DFT results

Ba3YMg4 (space group P4/mmm, tetragonal); DFT (r2SCAN); bulk modulus 21 GPa
FeNiPt2 (space group P4/mmm); DFT (r2SCAN); bulk modulus 232 GPa